DFT results

Q: What does MACE-MPA-0 (machine-learned potential) give for YSc5AlN7 (R3m)?
A: The formation enthalpy is -1.8 eV/atom.

Q: What does BEEF-vdW give for ordered TaW0.5Mo0.5C2 (Amm2)?
A: The formation enthalpy is -0.2 eV/atom.

Q: What does DFT-LDA give for BaAuAs (P-6m2)?
A: The formation enthalpy is -1.0 eV/atom.

Q: What does r²SCAN give for ScSi2TaO8 (I-4)?
A: The formation enthalpy is -3.2 eV/atom.